DFT (LDA) gives fluorite-type MgF2 an energy relative to the rutile structure of 118.8 meV/atom.